Calculated properties

orthorhombic (Pca2_1) Hf0.5Zr0.5O2(111) ferroelectric capacitor with Ru(0001) electrodes at zero bias, 6 cation planes thick, ordered alloy, hcp Ru strained to fit the film, abrupt single-domain model, polarization counted from cubic fluorite, with Al in place of all the outermost cations and 1/2 O removed for each outermost cation at its top interface, at the top electrode by RPBE on r²SCAN+rVV10 geometries (remark: the same calculation in r2SCAN+rVV10 missed its lab check; includes any change in the interface's bonding) -> switching-induced shift of the electron injection barrier (P away from minus toward the electrode) 0.10 eV